DFT results

Crystal; Space group; Functional; Remark; Formation energy per atom [eV per atom]
Al2 Pd4 Sc1 Ti1; P4/mmm; r2SCAN+rVV10; -; -0.89
In2GaAlAs4; P-4m2; r2SCAN+rVV10; doubtful: it includes the strain energy of another functional's geometry; -0.42